DFT results

LDA run on HfSi5N8 (I-4, No. 82), +1% biaxial strain in the (001) plane finished: computed Eg^dir = 3.396 eV